Calculated properties

| compound | space group | system | theory | remark | result |
|---|---|---|---|---|---|
| TiVO3 (titanium vanadium oxide) | R3c | - | LAK | - | largest spin moment on one atom 2.095 μB |
| Ba2LuMn4O8 (barium lutetium manganese oxide) | Cmmm | - | PBE+U | - | largest spin moment on one atom 4.380 μB |
| La2NiVO6 (lanthanum nickel vanadium oxide) | P21/c | - | PBE+U | - | largest spin moment on one atom 1.770 μB |
| EuSrVO4 (europium strontium vanadium oxide) | I4mm | uniaxial [100] strain of +2%, laterally clamped | PBEsol | - | largest spin moment on one atom 6.418 μB; energy relative to the unstrained cell 4.004 meV/atom; uniaxial stress, positive in tension 5.229 GPa |
| Mg2Co2Ir2O9 | P-3c1 | - | PBE+U | - | largest spin moment on one atom 2.440 μB |
| Nd2CoO4 (neodymium cobalt oxide) | Fmmm | - | PBEsol | not the ground state | largest spin moment on one atom 2.932 μB |
| CdCoCl4 (cadmium cobalt chloride) | C2/m | -1.2% (100) biaxial strain | rev-vdW-DF2 | - | largest spin moment on one atom 2.491 μB; energy relative to the unstrained cell 2.106 meV/atom; mean in-plane stress, positive in tension -1.018 GPa |
| Br2NiO2Ti | - | 2D sheet | HSEsol | - | largest spin moment on one atom 1.615 μB |